Calculated properties

YFe10Si2 in #71 by r2SCAN meta-GGA => bulk modulus 138 GPa